Calculated properties

Crystal  Symmetry  System  Theory  Remark  Result
a-InGaZnO (In:Ga:Zn = 3:2:1)  -  Ga atom (bonded to 4 O; 3.93 Å from the defect) at interstitial H (charge +1; as a hydroxyl; nearest metals Ga at 2.3 Å, Zn at 2.5 Å, Ga at 2.7 Å, In at 2.7 Å and Ga at 3.0 Å)  DFT-r2SCAN  such values missed their lab check; a learned potential made the glass  ⁷¹Ga quadrupole coupling constant (C_Q) -18.0 MHz; electric field gradient asymmetry parameter 0.19
titanium trialuminide  I4/mmm, #139  chromium at the titanium position (CrTi), chemical potentials bounded by the elemental phases or spontaneous vacancy formation, competing compounds not considered  PBEsol on r²SCAN geometries  not checked against measurements  heat of solution of bulk chromium at the Ti-rich limit 1.22 eV; heat of solution of bulk chromium at the Al-rich limit -0.40 eV
Pca2₁ HfO₂ with Si on 3.12% and Ti on 3.12% of the cation sites  -  σ = 0, Hf₃₀SiTiO₆₄ SQS (one configuration), homogeneous P reversal through Pbcm, O anions traversing the metal planes  r²SCAN+rVV10  not checked against measurements  switching barrier Eb 174.6 meV per formula unit; ΔE between final and initial polarization states, E_final − E_initial, with dopants kept on their original sites 0.2 meV per formula unit; Ps along c (ΔP/2) 74.3 μC/cm2
am-Ga₂O₃  -  O atom (bonded to 4 Ga; to 3 Ga without the defect; 3.15 Å from the defect) at an O vacancy holding two H (charge +2; as one H on metal and a hydroxyl; the missing O was bonded to 3 Ga; nearest metals Ga at 1.9 Å, Ga at 2.3 Å, Ga at 2.5 Å, Ga at 2.7 Å and Ga at 2.9 Å)  DFT-r2SCAN  not checked against measurements; a learned potential made the glass; without the cell's charged background, about 0.2 eV higher per unit of positive charge; with the core hole its sign may differ  O 1s binding energy shift in the initial-state approximation, relative to the O mean in the pristine film 0.32 eV; O 1s binding energy shift in the initial-state approximation, relative to the same atom without the defect 0.81 eV
reaction ZrCpCl3* + SiI3* → ZrCpCl2* + SiClI3* on Si-terminated ZrSi2(021) (axes c < a < b)  -  -  harmonic transition-state theory on r²SCAN+rVV10//rev-vdW-DF2  the same calculation in rev-vdW-DF2 missed its lab check on barriers; the saddle has no imaginary mode on a rigid slab; close to its periodic image, so may depend on the cell's size; a lower path, on which other bonds change too, may exist  200 °C forward rate constant per site at unit coverages, log10(k/s⁻¹) -0.2; 300 °C forward rate constant per site at unit coverages, log10(k/s⁻¹) 1.9; 400 °C forward rate constant per site at unit coverages, log10(k/s⁻¹) 3.3; common logarithm of the rate constant of the back reaction in s⁻¹ per site, at 300 °C and unit coverages 8.1
F/a-HfO₂ at 6.7 F atoms nm⁻²  -  O atom (bonded to Mo, and to Hf of the surface; one of 2 alike) of intact adsorbed MoO2Cl2, 0.84 nm⁻² coverage  r²SCAN ΔSCF on r²SCAN+rVV10 geometries  its lab check passed, but had no case like this; one small patch, and a learned potential made the glass; the surface is metastable, as it has a lower form; at best metastable, as a reacted form is lower  initial-state component of the O 1s binding energy shift with respect to the substrate line 2.80 eV
the reaction AlH(CH3)2* → AlH(CH3)* + CH3* on Al/Sc-terminated Al3Sc(111) precovered with 8.6 Br per nm²  -  1.16 nm² cell  r²SCAN+rVV10//rev-vdW-DF2  the same calculation in rev-vdW-DF2 missed its lab check on clean surfaces' barriers; an adsorbed state may be short-lived; no saddle, and the path may rise further  ΔE from the separately adsorbed products to the top of the proposed path 1.05 eV
alpha-alumina  -  zirconium–hafnium defect pair (ZrAl–HfAl), charge 0, atom: Hf with 6 O at 2.06 to 2.15 Å and 1 Zr at 2.60 Å, part of the defect  PBEsol ΔSCF on r²SCAN geometries  such values missed their lab check, which had only other elements; the frozen core may make Hf's shifts 10 to 20% too large; less sure, as charge may have moved towards the hole  Hf 4f XPS chemical shift vs. Hf on the Al site (q = +1) -2.59 eV
the product complex of the gas-phase abstraction Mo((CH3)3CN)2Cl2 + H → Mo((CH3)3CN)2Cl + HCl  -  doublet  ωB97X-D3(BJ)  -  Mo–Cl distance (bond broken in the reaction) 2.65 angstrom; Mayer bond order of the Mo–Cl bond broken in the reaction 0.36; distance between the H and Cl atoms that become bonded in the reaction 1.32 angstrom; Mayer bond order (MBO) of the H–Cl bond created during the reaction 0.84
In(C₂H₅)₂Cl···Zn(C₂H₅)Cl product complex formed by gas-phase ligand exchange between In(C₂H₅)Cl₂ and Zn(C₂H₅)₂  -  total electron spin 0  ωB97X-D3(BJ)  -  distance between the Zn and Cl atoms that become bonded in the reaction 2.31 angstrom; Mayer bond order (MBO) of the Zn–Cl bond created during the reaction 0.61
4H-silicon carbide  -  vacancy–silicon defect pair (VC–SiC), most stable geometry for each charge state  DFT-r2SCAN  not checked against measurements  V_rel (q = 0) 13.0 Å³; formation energy sensitivity to equibiaxial tensile strain in the (001) plane for the defect with charge 0, ∂E_form/∂ε -370 meV/%; dE_f/dε for uniaxial stress ∥ [100] (ε > 0 in tension, q = 0, min. over orientations) -214 meV/%; dE_f/dε for uniaxial stress ∥ [100] (ε > 0 in tension, q = 0, max. over orientations) -17 meV/%
Ga-Zn-O in the amorphous phase (Ga:Zn at. ratio 2:1)  -  O atom (bonded to 2 Ga and 1 Zn at 1.86 to 1.98 Å), defect-free, melt-quenched sample 7  DFT-r2SCAN  such values missed their lab check; a learned potential made the glass  C_Q(¹⁷O) 6.92 MHz; electric field gradient asymmetry parameter 0.22
h-boron nitride  -  hydrogen–oxygen defect pair (Hᵢ–O_N), at the measured lattice, charge 0, atom: O with 3 B at 1.43 to 1.72 Å, part of the defect  r²SCAN ΔSCF  such values missed their lab check  O 1s XPS chemical shift vs. O on the N site (q = +1) -2.51 eV; O 1s initial-state CLS vs. O_N (q = +1) -2.43 eV; final-state relaxation contribution to the O 1s BE shift (reference: O on the N sublattice at charge +1) -0.08 eV
reaction of WCl₆(g) with 3 H₂O(g) to give W(s), 3/2 O₂(g) and 6 HCl(g)  -  -  rev-vdW-DF2  this method missed its lab check, putting depositions too far uphill  ZPE-uncorrected reaction energy (electronic energies only) 8.55 eV; ΔrG at 200 °C, pi = 1 bar for every gas 5.66 eV; ΔrG at 300 °C, pi = 1 bar for every gas 5.18 eV; ΔrG at 400 °C, pi = 1 bar for every gas 4.70 eV
NH₂NH* on C₂H₅-precovered Ru(101̄5), 5.9 C₂H₅ nm⁻²  -  slab cell with a surface area of 1.35 nm²  rev-vdW-DF2  this method missed its lab check on clean surfaces; the layer rearranges into a higher form than its reference, and a lower one may exist; the layer has a lower arrangement that the search missed; the search may have missed a lower arrangement of the layer  formation energy w.r.t. NH₃(g) + H₂(g) 0.86 eV; change in adsorbate binding energy from the clean surface (positive = weakened, negative = strengthened) 0.92 eV
clean β-Si₃N₄(0001) slab  -  N atom (bonded to H and 2 Si, and to Si of the surface) of intact adsorbed SiMe3(NHSiMe3), 0.67 nm⁻² coverage  r²SCAN ΔSCF on r²SCAN+rVV10 geometries  its lab check passed, but had no case like this; the surface is metastable, as it has a lower form; at best metastable, as a reacted form is lower  binding energy Eb of the nitrogen 1s level with respect to the vacuum level of the surface without adsorbates (calibrated to one measured line) 405.19 eV; nitrogen 1s core-electron binding energy shift (ΔCEBE) from the same level in the substrate 2.55 eV; initial-state component of the N 1s binding energy shift with respect to the substrate line 2.31 eV; final-state contribution to the N 1s core-level shift relative to the substrate peak 0.24 eV
trinickel aluminide  Pm3̄m, #221  L12, pulled along [110], free to relax laterally and in shear  DFT-PBEsol  -  strain energy at 1% tensile strain 0.9 meV atom⁻¹; strain energy at 2.5% tensile strain 5.1 meV atom⁻¹; strain energy at 5% tensile strain 17.2 meV atom⁻¹; strain energy at 6.2% tensile strain 24.8 meV atom⁻¹; strain energy at 7.5% tensile strain 32.6 meV atom⁻¹; strain energy at 10% tensile strain 47.9 meV atom⁻¹
SiBr2CH3 adsorbed on Mo/Si-terminated tetragonal MoSi2(110)  -  -  optB88-vdW//rev-vdW-DF2  the same calculation in rev-vdW-DF2 missed its lab check  reaction energy of formation from gaseous CH₄, SiH₄, HBr and H₂ -3.39 eV
bilayer of PtSSe (S-Pt-Se from the bottom) on PtSSe (Se-Pt-S from the bottom) in AcB BaC stacking  -  stacking notation starts at the bottom, capitals mark anions  DFT (LDA)  not checked against measurements  total energy minus that of the AcB CbA stacking 74.59 meV per unit cell; interlayer separation measured between the facing planes of atoms 3.532 angstrom
CoSi₂(111) with an Si-Co-Si surface trilayer, originally bare, with an adsorbed N density of 8.2 atoms nm⁻²  -  reaction 1/2 N2(g) → N(surface), 1.10 nm² slab cell  RPBE//r²SCAN+rVV10  not checked against measurements; a rebuilt layer, which a real surface needn't reach  mean ΔE_rxn from zero up to this coverage -0.49 eV; mean ΔE_rxn from 3.6 nm⁻² up to this coverage -1.01 eV
monoclinic zirconia  P2₁/c, #14  antimony at the zirconium position (SbZr), spin magnetic moments of 0 and 1 μB in charge states +1 and 0, respectively  HISS  one charge is never the lowest (negative U); the carrier changes its orbital on the way; from an extrapolated curve; such barriers missed their lab check, and real ones can be far lower  electron capture barrier Eb (classical, CCD, initial charge state q = +1) 0.00 eV
the reaction Mo(CH2CHCH2)Cp(CO)2* → MoCp(CO)2* + CH2CHCH2* on Mo(321)  -  -  rev-vdW-DF2  this method missed its lab check; an adsorbate's ring lies on the surface, and has nearly left its metal; DFT didn't follow the whole path  activation barrier relative to the adsorbed reactant 0.64 eV
bilayer of GaSe-type In2SSe (S-In-In-Se from the bottom) sliding from AbbA BaaB to AbbA CbbC stacking  -  stacking notation starts at the bottom, capitals mark anions  rev-vdW-DF2  not checked against measurements  lattice constant (fixed at the monolayer value) 3.957 angstrom; change in the electrostatic potential jump, upper minus lower vacuum 12.9 mV; switchable out-of-plane polarization P_2D (half the absolute change in dipole per area) 0.057 pC/m
RuTi  Pm3̄m, #221  lanthanum at the titanium position (LaTi), chemical potentials bounded by the elemental phases or spontaneous vacancy formation, competing compounds not considered  optB86b-vdW on r²SCAN geometries  not checked against measurements  heat of solution of bulk lanthanum at the Ru-rich limit 2.01 eV; heat of solution of bulk lanthanum at the Ti-rich limit 3.54 eV